## interstitial hydrogen near the interface between amorphous HfO2 and the underlying amorphous InGa3Zn2O8, depth of 1.2 Å in amorphous InGa3Zn2O8 from interface 2, 1 O neighbor(s) in charge state +1, 2 Zn neighbor(s) in charge state -1
TASK results
remark: one site in one model; shallow levels aren't counted
equilibrium charge state over the entire bandgap of amorphous InGa3Zn2O8: 1 e